Simulation summary

YNaSSe (Cmmm) by GGA-PBEsol => lowest zone-center optical phonon frequency (negative if imaginary) 53.79 1/cm, mean electronic dielectric constant ε_∞ 6.508, n_∞ (orientational average) 2.551
Y₂Ni₂Sn (Immm, no. 71) by r²SCAN => lowest zone-center optical phonon frequency (negative if imaginary) 106.8 1/cm, electron-phonon coupling strength λ 0.431, average distance an electron travels between collisions at 300 K 4.465 nm